Simulation summary

Crystal & System & Functional & Remark & Segregation energy from a substitutional site in bulk Rh (negative if bound) [eV] \\
\hline
In at the Σ11 (113)[1-10] symmetric tilt grain boundary in fcc Rh & substituting on the most open Rh site, one solute atom per 0.84 nm² & r2SCAN & this method missed its lab check & -0.35 \\